First-principles data

Q: What does one-shot HSE06 on r²SCAN+rVV10 orbitals and geometries give for a free-standing (101) film of 5 cation layers cut from tetragonal (P42/nmc) ZrO2 (indexed on a 3.6 × 3.6 × 5.2 Å cell, 1×2 cell, bare) (remark: this method missed its lab check; the k-mesh can miss a band edge)?
A: The average bulk-referenced IP of the two surfaces is 8.26 eV.

Task: estimate the HSE06 on r²SCAN+rVV10 geometries result for a free-standing (001) film of 6 cation layers cut from monoclinic (P21/c) HfO2 (with 4 H2O taken up on each face per 26 Å² cell) (remark: not checked against measurements; some molecules are loosely bound and turn easily; sensitive to the arrangement of H; the k-mesh can miss a band edge).
Answer: mean IE of the two faces 7.54 eV, electron affinity averaged over both surfaces 1.76 eV and calculated band gap E_g (counting any surface states) 5.78 eV

Task: estimate the r²SCAN+rVV10 result for a free-standing (011) film of 5 cation layers cut from polar orthorhombic (Pca21) Hf0.5Zr0.5O2 (polar axis c, Hf and Zr in alternate planes, bare) (remark: not checked against measurements; it may have no barrier to the lower form; only metastable; the k-mesh can miss a band edge).
Answer: ionization energy (IE) of the surface toward which the polarization points 4.86 eV, IE of the P⁻ face 6.29 eV, E_vac − E_CBM at the positive polar face 1.76 eV, EA (negative polar face) 3.18 eV and calculated band gap E_g (counting any surface states) 3.11 eV

Task: estimate the one-shot HSE06 on r²SCAN+rVV10 orbitals and geometries result for a free-standing (0001) film of 6 cation layers cut from α (corundum, R-3c) Ga2O3 (indexed on a 5.0 × 5.0 × 13.4 Å cell, bare) (remark: not checked against measurements; the k-mesh can miss a band edge).
Answer: mean IE of the two faces 7.93 eV, electron affinity averaged over both surfaces 3.29 eV and calculated band gap E_g (counting any surface states) 4.63 eV